Computed values

Cd2HgSeTe2 (space group Cm, No. 8) by PET-OMat-S (machine-learned potential) (remark: without LO-TO splitting) => ω_max(Γ) 162 cm-1
Sr6SeSTe4 (space group C2/m, No. 12) by PBEsol => static k value 11.9
SrLaAgSe3 (space group Cmcm, No. 63) by PBEsol => orientationally averaged effective hole mass (harmonic average) 0.488 m₀
Li2Ba2SbAs (space group P-6m2, No. 187) by LDA => volume per atom 27.7 Å^3/atom